Simulation summary

Task: estimate the r2SCAN meta-GGA result for Nb₃MnO₆ in P6₃22.
Answer: ΔEf -2.55 eV per atom

Q: What does SevenNet-l3i5 (machine-learned potential) give for NbMn₂Te₆ in C2/m (remark: doubtful: it includes the strain energy of another functional's geometry)?
A: The ΔEf is -0.28 eV per atom.

Task: estimate the r2SCAN meta-GGA result for ErRu₂GaC in Cmcm.
Answer: electronic density of states near the Fermi level (within about 0.2 eV) 1.086 states/eV per atom, spin polarization near the Fermi level -31.64 % and maximum spin magnetic moment on a single atom 2.862 Bohr magnetons

Q: What does SCAN+rVV10 give for Cu₂TiSe₂Te in Imm2 (+3% biaxial strain parallel to (001), zero out-of-plane strain)?
A: The electron band mass is 1.14 m0.

Task: estimate the DFT (PBEsol) result for Y₃Ru₂In in P4/mmm.
Answer: volume per atom 21.2 Å^3/atom

Q: What does rVV10 give for C₆H₁₀INO₂ in P-1 (remark: doubtful: the cell isn't fully relaxed)?
A: The calculated bandgap is 3.42 eV.

Task: estimate the DFT-LDA result for MgHgCdS₃ in P3m1.
Answer: hole effective mass mh* harmonically averaged over directions 0.328 m0

Q: What does r2SCAN+SOC give for TaNb₂MoW₁₂ in Fmmm (at 16 GPa)?
A: The electronic density of states near the Fermi level (within about 0.4 eV) is 0.377 states/eV per atom.